Task: estimate the MACE-MPA-0 (machine-learned potential) result for PtBi2 in #139.
Answer: compression modulus 42 GPa

In experiments on CdSe (hexagonal, P63mc), the electron affinity is 4.95 eV.
Q: What does hybrid DFT (HSE06) give for the (10-10) facet of cadmoselite (CdSe) (3.7-Å-thick slab)?
A: The electron affinity is 3.46 eV.